LAK gives a neutral tungsten vacancy defect (VW) in rhombohedral TiWC<sub>2</sub> [R-3m] (calculated in a cell of 28 atoms) a D(E) averaged from about 0.4 eV below to about 0.4 eV above E<sub>F</sub> of 0.274 states/eV per atom.
PBEsol gives orthorhombic Ni<sub>5</sub>PtFeMn [Immm] a cell parameter a of 5.065 angstrom, a b-axis lattice constant of 5.067 angstrom and a lattice parameter c of 7.130 angstrom.